{"compound": "beta-silicon nitride(0001) surface", "space_group": "P63/m", "system": "5.8 Å film", "method": "HSE06", "computed smallest direct gap [eV]": 3.678, "experiment": "bulk Si3N4 (c (cubic), Fd-3m): band gap = 4.8 eV"}
{"compound": "tetragonal ordered Ga0.2Al0.8P", "space_group": "I-4", "system": "substitutional selenium impurity at the phosphorus site (next to 4 Al), 1 in 15", "method": "vdW-DF-cx", "computed largest gap near EF [eV]": 1.534, "computed energy of the lowest unoccupied state relative to the highest occupied state [eV]": 0.000}
{"compound": "trigonal Hf2Ta2TiSe10", "space_group": "P3m1", "system": "neutral selenium vacancy (site 4 of 10), 45-atom cell", "method": "rev-vdW-DF2", "density of states within about 0.4 eV of the Fermi energy [states/eV per atom]": 0.423}
{"compound": "trigonal In2GaAs2Sb(11-20) surface", "space_group": "P3m1", "system": "6.5 Å film", "method": "PBEsol", "computed bandgap energy [eV]": 0.30}
{"compound": "rhombohedral ScAgS2", "space_group": "R3m", "method": "HSE06", "computed bandgap energy [eV]": 2.10}
{"compound": "Ga8TeSe3S4", "system": "2D sheet", "method": "MS2", "remark": "doubtful", "E_vac − E_VBM [eV]": 6.04}
{"compound": "Ga2AlN3", "space_group": "Cm", "system": "neutral Ga vacancy (site 1 of 4), 24-atom cell, from the pure elements", "method": "PBE", "remark": "doubtful: it includes the strain energy of another functional's geometry", "defect formation enthalpy ΔHf [eV]": 7.21}
{"compound": "trigonal ordered In0.25Al0.75N(11-20) surface", "space_group": "P3m1", "system": "4.8 Å film", "method": "HSE06@PBE", "computed bandgap energy [eV]": 2.27}
{"compound": "orthorhombic TiMoP2", "space_group": "Imm2", "method": "PBE", "avg. Fermi velocity vF [10⁵ m/s]": 2.871, "Hill shear modulus [GPa]": 104.5, "Hill Young's modulus EH [GPa]": 262.2, "isotropic Poisson ratio (VRH)": 0.254, "isotropic aggregate VP [km s⁻¹]": 7.413, "polycrystalline shear wave velocity [km s⁻¹]": 4.256}
{"compound": "TaWN2", "space_group": "Pmm2", "method": "PBE", "density of states within about 0.4 eV of the Fermi energy [states/eV per atom]": 0.393}
{"compound": "tungsten disilicide", "system": "(110) surface slab, about 11 Å thick, with Ta for the outermost W", "method": "PBEsol", "density of states within about 0.2 eV of the Fermi energy [states/eV per atom]": 0.528}
{"compound": "tetragonal Ba3SrZr2Sn2O12", "space_group": "I4mm", "method": "rigid-ion Morse (force field)", "cell volume per atom [A^3/atom]": 14.3}
{"compound": "MgLu", "space_group": "P-6m2", "system": "(11-20) surface, 9.8 Å film", "method": "PBEsol", "density of states within about 0.2 eV of the Fermi energy [states/eV per atom]": 1.382}
{"compound": "Fe3Ni2", "system": "(0001) surface slab, about 8 Å thick ({111} on the underlying cubic axes)", "method": "PBE", "lattice parameter a [Å]": 4.040, "average nearest-neighbor distance [Å]": 2.350, "thickness between the outermost atoms [Å]": 7.085}
{"compound": "β-BaZn2As2", "space_group": "I4/mmm", "system": "(101) surface, 7.8 Å film", "method": "PBEsol", "average nearest-neighbor distance [Å]": 2.635, "distance between the top and bottom atomic planes of the slab [Å]": 6.753, "minimum interatomic distance [Å]": 2.408}
{"compound": "t-sodium thioantimonate", "method": "PBE", "reciprocal of the direction-averaged inverse hole effective mass [m₀]": 1.058, "largest normal-mode wavenumber at the simulation cell's Brillouin-zone center [cm^-1]": 377.6}
{"compound": "trigonal Ge2SiC(11-20) surface", "space_group": "P3m1", "system": "5.3 Å film", "method": "LDA", "E_vac − EF [eV]": 4.97}
{"compound": "monoclinic KH2P", "space_group": "P21/m", "method": "r2SCAN", "E_form [eV/atom]": -0.35}
{"compound": "trigonal ordered Mg0.5Hg0.5Se(11-20) surface", "space_group": "P3m1", "system": "4.3 Å film", "method": "WC", "surface energy σ [J/m²]": 0.32}
{"compound": "monoclinic hafnium diselenide", "space_group": "P21/c", "method": "PBEsol", "E_form [eV/atom]": -1.21}
{"compound": "NbSSe", "system": "neutral Nb vacancy in a sheet, 36-atom cell", "method": "PBEsol", "thickness between the outermost atoms [Å]": 3.323, "mean outward displacement of first-shell atoms from the defect site [Å]": 0.059, "maximum host-atom displacement Δr_max [Å]": 0.100}
{"compound": "SnPb2Si", "space_group": "P3m1", "method": "PET-OMAD-S (machine-learned potential)", "elastic constant C44 [GPa]": 14.94, "largest normal-mode wavenumber at the simulation cell's Brillouin-zone center [cm^-1]": 277.9, "excess enthalpy over a mechanical mixture of P3m1 SnSi3 and P3m1 SnPb3 [meV/atom]": 149.8}
{"compound": "trigonal Sc2Ge2S5", "space_group": "P-3m1", "method": "rev-vdW-DF2", "calculated density [g/cm³]": 3.531, "average nearest-neighbor distance [Å]": 2.598, "lattice parameter a [Å]": 3.762, "c lattice constant [Å]": 15.18, "average distance from S to its 3 nearest neighbors [Å]": 2.610}
{"compound": "rhombohedral Al2CS", "space_group": "R3m", "method": "r2SCAN", "remark": "doubtful: it includes the strain energy of another functional's geometry", "E_form [eV/atom]": -0.62}
{"compound": "L12 Pd3Au", "space_group": "Pm-3m", "method": "r2SCAN", "remark": "doubtful", "density of states within about 0.4 eV of the Fermi energy [states/eV per atom]": 1.077}
{"compound": "monoclinic ordered Cs0.5K1.5Se3", "space_group": "Cm", "method": "PBEsol", "lattice parameter a [Å]": 10.62, "lattice constant b [Å]": 7.607, "c lattice constant [Å]": 7.619, "calculated density [g/cm³]": 3.910, "average nearest-neighbor distance [Å]": 2.781, "interaxial angle β in the conventional cell [deg]": 91.69}
{"compound": "orthorhombic SnSi2CGe2", "space_group": "Imm2", "method": "PET-MAD-S 1.6 (machine-learned potential)", "Debye characteristic temperature from elastic data [K]": 439.1}
{"compound": "rock-salt hafnium carbide(001) surface", "system": "11.6 Å film", "method": "PBE", "average nearest-neighbor distance [Å]": 2.281, "distance between the top and bottom atomic planes of the slab [Å]": 9.328, "minimum interatomic distance [Å]": 2.228}
{"compound": "orthorhombic ordered Mg0.75Zn0.25F2", "space_group": "Immm", "method": "PBEsol", "incompressibility [GPa]": 104}
{"compound": "MgCu4Sn", "space_group": "F-43m", "system": "neutral Mg-on-Sn antisite, 24-atom cell", "method": "r2SCAN", "density of states within about 0.4 eV of the Fermi energy [states/eV per atom]": 0.314}
{"compound": "monoclinic BiSb3Se2Te4", "space_group": "Pm", "system": "2D sheet, 2 layers", "method": "PBE+D3(BJ)", "energy of cleavage [J/m²]": 0.48}
{"compound": "Ti2Te2P", "space_group": "R-3m", "system": "sheet, 1 layer", "method": "r2SCAN+D3(BJ)", "E_vac − EF [eV]": 5.01}